First-principles data

Compound & Case & Functional & Remark & Result \\
\hline
gaseous HfCl2(OtBu)⁺ & singlet, cation of: (tert-butoxo)dichlorohafnium & ωB97X-D3(BJ) & - & center-to-ligand Hf-Cl separation 2.285 Å; distance between Hf and O 1.822 Å; θ(Cl–Hf–Cl) 113 degrees; θ(Cl–Hf–O) 110 degrees \\
ferroelectric orthorhombic (Pca2_1) ZrO$_2$(001) sandwiched between RuAl(110) electrodes under short-circuit conditions & single-domain slab with 8 cation planes, RuAl in the CsCl structure strained to fit it, atomically abrupt interfaces, polarization measured from the cubic fluorite structure & LDA on r2SCAN+rVV10 geometries & the same calculation in HSE06 missed its lab check & Φ$_n$ (P pointing away from the interface) 1.29 eV; φ$_{Bn}$ at the interface where P points from the film into the electrode 1.46 eV; hole SBH at the interface on the tail side of the polarization vector 2.51 eV; depth of the valence-band maximum below the electrode Fermi level (P toward the interface) 2.34 eV \\
amorphous gallium zinc oxide with an atomic Ga:Zn ratio of 5:1 & Ga atom (bonded to 4 O at 1.85 to 1.88 Å), pristine structure from quench run 2 & r2SCAN with semicore states & such values missed their lab check; a learned potential made the glass & nuclear quadrupole coupling constant C_Q of ⁷¹Ga 15.6 MHz \\
polar orthorhombic (Pca21) Hf0.5Zr0.5O2 with Al on 3.12% of the cation sites and Ta on 3.12% of the cation sites & stress-free, one quasi-random Hf15Zr15AlTaO64 cell, uniform polarization reversal with the polar and spacer layers swapping roles & r2SCAN+rVV10 & - & average anion displacement during polarization switching, measured against the cations 0.542 Å; effective charge per anion over the polarization reversal path -1.96 e \\